First-principles data

According to r²SCAN+SOC, NbPd2Al3 (P4/mmm) has a density of states within about 0.2 eV of the Fermi level of 0.302 states/eV per atom.
At the DFT-r2SCAN level, WO2 (Fm-3m) ((001) plane strained biaxially by -1%) shows a density of states within about 0.2 eV of the Fermi level of 1.419 states/eV per atom, a mean Fermi velocity of 1.854 10⁵ m/s, a Drude plasma energy (mean over directions) of 4.025 eV, a Drude plasma energy (in the basal plane) of 3.937 eV, a Drude plasma energy (along c) of 4.196 eV and a resistivity times mean free path, ρλ (mean over directions) of 6.701 10⁻¹⁶ Ω m².